Crystal  Case  Method  Remark  XPS chemical shift of Ge 3d5/2 vs. Ge bonded to 4 Cl in GeCl4(g) (adsorbate-free surface work function added) [eV]
Ru(0001), with a quarter layer of O in hcp hollows (2×2)  Ge atom (bonded to 4 Cl) of intact adsorbed GeCl4, coverage 0.99 per nm²  RPBE ΔSCF on r²SCAN+rVV10 geometries  not checked against measurements; a 3p hole stands in for the 3d one; at best metastable, as a reacted form is lower  -2.92